First-principles data

Compound & Symmetry & System & Theory & Remark & Result \\
\hline
TaTiRu$_2$ & P4/mmm & - & PBEsol & - & volume 15 A^3/atom \\
rock-salt ScSb & - & neutral Sc-on-Sb antisite, calculated in a cell of 32 atoms & PBE & - & average outward displacement of the defect's nearest neighbors 0.121 Å; maximum displacement of a host atom from its unrelaxed position 0.985 Å \\
SrCd$_2$As$_2$ & P$\bar{3}$m1 & (10$\bar{1}$1) surface plane, 6.8-Å-thick slab & PBE & doubtful: it includes the strain energy of another functional's geometry & surface formation energy 0.3 J/m^2 \\
LaB5C & P4mm & (110) surface, 8.8 Å film & PET-MAD-S 1.6 (machine-learned potential) & - & surface formation energy 2.1 J/m^2 \\